Sr2Cu2IrO5 [P-1] by r2SCAN → largest atomic moment 0.43 μB, magnetisation 0.00 T, lead of parallel spins over the best other order -4 meV per magnetic atom
CdTlAs [Pnma] by r2SCAN → density 8.45 g/cm³, energy above competing phases -8 meV/atom, cohesive energy 2.15 eV/atom
(001)-oriented DyPtAu surface [Cmcm] by r2SCAN → work function 4.2 eV
Ba2AgSb [Fm-3m] by HSE06 → calculated least direct gap 0.90 eV
Sn2VO4F [P2_1] by r²SCAN+rVV10 → density 5.80 g/cm³, energy above competing phases 54 meV/atom, cohesive energy 5.19 eV/atom
FeP3N6 [Ibam] by r²SCAN+rVV10 → formation energy -0.5 eV per atom
(112)-oriented AgMn2AlTe4 surface [I-4] by r²SCAN+rVV10 (remark: may be polar) → surface energy 0.6 J/m²
Ga6Se [R-3m] by r2SCAN → net magnetic moment 0.0 μB per atom